## gaseous Al(OH)(Me-amd)2⁺, doublet, cation of: bis(N,N'-dimethylacetamidinato)(hydroxo)aluminium
ωB97X-D3(BJ) results
lowest Hirshfeld spin population on one N,N'-dimethylacetamidinato ligand: 0.00
highest Hirshfeld spin population on one N,N'-dimethylacetamidinato ligand: 0.97